DFT results

[HSE06 ΔSCF on r2SCAN geometries] InP, substitutional Rh impurity at the In site (RhIn), charge +2, atom: P with 1 Rh at 2.27 Å and 3 In at 2.65 Å, 2.3 Å from the defect (remark: such values missed their lab check, which had only other elements; one k-point can split like atoms by about 0.3 eV): core-level P 2p binding-energy shift (relative to the perfect crystal) = 1.03 eV